Computed values

Si DB backed by three C atoms near the 4H-SiC(1-100)/SiO2 interface, 0.4 Å into the 4H-SiC from interface 2; HSE06 (remark: one site in one model; a nearby site is lower; a lower state of another sort isn't counted; this method failed its lab check); +1/0 CTL referenced to the 4H-SiC VBM: 2.41 eV; 0/-1 CTL referenced to the 4H-SiC VBM: 2.87 eV